Calculated properties

Zr3HfN4 [C2/m, #12], C at the N position (next to 1 Hf and 5 Zr), 12.5% C-doped / optB88-vdW / near-Fermi-level density of states (DOS, window half-width ≈ 0.4 eV) 0.295 states/eV per atom
ZnFe2MnN [P4/mmm, #123], Cd at the Fe position, 1-in-12 replacement / DFT (r2SCAN) / near-Fermi-level density of states (DOS, window half-width ≈ 0.4 eV) 0.476 states/eV per atom / electron spin polarization in an energy window around EF -58.33 % / cell spin magnetic moment 45.17 μB / largest atomic spin magnetic moment 3.209 μB
BaScAs [P4/nmm], Pb substituting for As, 1 in 8 / optB88-vdW / near-Fermi-level density of states (DOS, window half-width ≈ 0.4 eV) 1.053 states/eV per atom
TiSi [Cmcm, #63], neutral interstitial O atom, cell size N_atoms = 24 / hybrid DFT (HSE06) / near-Fermi-level density of states (DOS, window half-width ≈ 0.4 eV) 0.351 states/eV per atom